Simulation summary

DFT-r2SCAN run on Gd3Ni7B2 (P63/mmc, no. 194) finished: Ni–B nearest-neighbor distance = 2.03 Å, NN Ni–Ni separation = 2.52 Å, Gd–Ni nearest-neighbor distance = 2.91 Å